Computed values

Crystal	Symmetry	Theory	Result	expt.
InBPAs	R3m	r²SCAN	density 5.160 g/cm³; mean distance to the nearest neighbour 2.143 Å; lattice constant a 3.123 Å; lattice constant c 26.47 Å; mean distance from the In site to its 4 nearest neighbours 3.007 Å	-
Ti2NiSi6	Immm	PBE	density 3.860 g/cm³; mean distance to the nearest neighbour 2.478 Å; lattice constant a 3.497 Å; lattice constant b 7.355 Å; lattice constant c 10.80 Å; mean distance from the Ti site to its 8 nearest neighbours 2.629 Å	-
Tl2InScF6	Fm-3m	PBEsol	density 6.136 g/cm³; mean distance to the nearest neighbour 2.298 Å; lattice constant a 9.040 Å; mean distance from the Sc site to its 6 nearest neighbours 2.007 Å	-
PtMoSeTe3	P3m1	rev-vdW-DF2	density 8.565 g/cm³; mean distance to the nearest neighbour 2.678 Å; lattice constant a 3.555 Å; lattice constant c 13.33 Å; mean distance from the Pt site to its 6 nearest neighbours 2.715 Å	-
Hf3Zr2O4N	R3m	PBEsol	density 11.38 g/cm³; mean distance to the nearest neighbour 2.240 Å; lattice constant a 3.161 Å; mean distance from the O site to its 6 nearest neighbours 2.280 Å	-
NiIn4	I4/mmm	r²SCAN	density 7.957 g/cm³; mean distance to the nearest neighbour 2.884 Å; lattice constant a 3.134 Å; lattice constant c 22.01 Å; mean distance from the Ni site to its 12 nearest neighbours 2.856 Å	-
Co2SiO4	Fd-3m	PBEsol	density 5.333 g/cm³; mean distance to the nearest neighbour 1.772 Å; lattice constant a 8.057 Å; mean distance from the Co site to its 6 nearest neighbours 2.068 Å	density = 5.173 g/cm³ (γ (spinel), 296 K, X-ray diffraction), a = 8.14 Å (spinel, high-pressure phase)
Au2PbSnO4	P-3m1	PBE	density 9.200 g/cm³	-